Calculated properties

Co (111) surface (space group #225), film thickness 4.0 Å; PBEsol+SOC (remark: doubtful); magnetic moment 1.69 μB per atom
TaNb2C2 (space group R-3m), (11-20) surface, 9.4 Å film; r2SCAN+SOC; density of states within about 0.2 eV of the Fermi energy 0.586 states/eV per atom
HfPd2Te6 (space group P-3m1), I substituting for Te (site 2 of 3), 1 in 24; rVV10; density of states within about 0.4 eV of the Fermi energy 0.523 states/eV per atom
Al3Fe2Si (space group #227), Ga_Si, site fraction 1/4; DFT-LDA (remark: doubtful: it includes the strain energy of another functional's geometry); energy of substitution 1.00 eV